* Zn$_{2}$SnO$_{4}$ (P$_{4122}$) doped with Ta on 6.25% of the Sn sites (7.7×10²⁰ cm⁻³), periodic array of neutral dopants, at the undoped r2SCAN lattice, no spin-orbit coupling: r²SCAN (remark: not checked against measurements) free-electron-to-donor ratio n/N$_{D}$ 1
* P-4m2 phase of GaAlAs$_{2}$ in which tellurium substitutes for 6.25% of the arsenic atoms (1.4×10²¹ dopants per cm³), ordered alloy, periodic array of neutral dopants, at the undoped r2SCAN lattice, no spin-orbit coupling: TASK on r2SCAN geometries (remark: not checked against measurements) free-electron-to-donor ratio n/N$_{D}$ 1
* cubic BN (F-43m) with Ge on 6.25% of the B sites (5.3×10²¹ cm⁻³), periodic array of neutral dopants, at the undoped r2SCAN lattice, no spin-orbit coupling: LAK on r2SCAN geometries (remark: not checked against measurements) free-electron-to-donor ratio n/N$_{D}$ 1
* 2H-MoTe2 (P63/mmc) with I on 1% of the Te sites (2.6×10²⁰ cm⁻³), bulk layered crystal, periodic array of neutral dopants, at the undoped r2SCAN+rVV10 lattice, no spin-orbit coupling: r2SCAN on r2SCAN+rVV10 geometries (remark: not checked against measurements) free-electron-to-donor ratio n/N$_{D}$ 1
* wurtzite-phase CdSe (P6_3mc) with an I concentration of 2.4×10²⁰ cm⁻³ (1.39% of the Se sites), periodic array of neutral dopants, at the undoped r2SCAN+rVV10 lattice, no spin-orbit coupling: r²SCAN (remark: not checked against measurements) free-electron-to-donor ratio n/N$_{D}$ 1
* GaP (F-43m) with Se on 6.25% of the P sites (1.5×10²¹ cm⁻³), periodic array of neutral dopants, at the undoped r2SCAN lattice, no spin-orbit coupling: LAK on r2SCAN geometries (remark: not checked against measurements) free-electron-to-donor ratio n/N$_{D}$ 1
* S-doped InAlP$_{2}$ (P4̅m2), 6.25% S_P, 1.4×10²¹ cm⁻³, ordered alloy, periodic array of neutral dopants, at the undoped r2SCAN lattice, no spin-orbit coupling: TASK on r2SCAN geometries (remark: not checked against measurements) free-electron-to-donor ratio n/N$_{D}$ 1
* tantalum-doped anatase TiO$_{2}$ (I41/amd), 6.25% Ti-site substitution, 1.8×10²¹ cm⁻³, periodic array of neutral dopants, at the undoped r2SCAN lattice, no spin-orbit coupling: r²SCAN (remark: not checked against measurements) free-electron-to-donor ratio n/N$_{D}$ 1
* GaN:Hf (P63mc, [Hf] = 2.7×10²¹ cm⁻³, 6.25% of Ga sites), periodic array of neutral dopants, at the undoped r2SCAN lattice, no spin-orbit coupling: LAK on r2SCAN geometries (remark: not checked against measurements) free-electron-to-donor ratio n/N$_{D}$ 1
* MgZnO2 (Pmc21) with Mo on 6.25% of the Mg sites (1.3×10²¹ cm⁻³), ordered alloy, periodic array of neutral dopants, at the undoped r2SCAN lattice, site symmetry 1, no spin-orbit coupling: HSE06 on r2SCAN geometries (remark: not checked against measurements; another form is close in energy, and other methods may prefer it; one dopant per cell can't show mixed charge states) free-electron-to-donor ratio n/N$_{D}$ 1
* GaSb (F-43m) at a substitutional Si doping level of 5.5×10²⁰ cm⁻³ (Ga-site dopant fraction x = 3.12%), periodic array of neutral dopants, at the undoped r2SCAN+rVV10 lattice, no spin-orbit coupling: r²SCAN (remark: not checked against measurements) free-electron-to-donor ratio n/N$_{D}$ 1
* heavily tin-doped GaSb (F-43m, 1.1×10²¹ dopant atoms/cm³ on 6.25% of the gallium sites), periodic array of neutral dopants, at the undoped r2SCAN+rVV10 lattice, no spin-orbit coupling: HSE06 on r2SCAN geometries (remark: not checked against measurements) free-electron-to-donor ratio n/N$_{D}$ 1, calculated host E$_{g}$ without dopants 0.838 eV
* InP (F-43m) at a substitutional Hf doping level of 6.1×10²⁰ cm⁻³ (In-site dopant fraction x = 3.12%), periodic array of neutral dopants, at the undoped r2SCAN+rVV10 lattice, no spin-orbit coupling: r²SCAN (remark: not checked against measurements; one dopant per cell can't show mixed charge states; dopant states pin the Fermi level, so the carrier count is an estimate) free-electron-to-donor ratio n/N$_{D}$ 0.12